We ran r2SCAN, with independent particles on IrGdSi$_{3}$ in I4mm, no. 107 and found that its film's extinction coefficient k at 248 nm is 2.21 and its film's refractive index n at 248 nm is 2.00.